Calculated properties

vdW-DF-cx predicts that cubic intermetallic RhNi<sub>3</sub>(111) [Pm-3m] (6.2 Å slab) has a work function of 4.90 eV.